DFT results

We ran TASK on a-Al2O3/a-InGaZnO4 interface with a nearby oxygen vacancy (0.4 Å into the amorphous Al2O3 from interface 2) (remark: one site in one model; one charge is only metastable; includes a wider rearrangement of the stack; an unsure charge correction; a lower structure may be missing; the same calculation in HSE06 missed its lab check) and found that its transition level above valence band of amorphous InGaZnO4 (+2/+1) is 3.34 eV and its transition level above valence band of amorphous InGaZnO4 (+2/0) is 2.58 eV.
When MoI3_ads → MoI2_ads + I_ads on silicon-terminated Mo3Si(110) is calculated with r²SCAN+rVV10//rev-vdW-DF2 (remark: the same calculation in rev-vdW-DF2 missed its lab check), the activation barrier from the adsorbed reactant is 0.29 eV.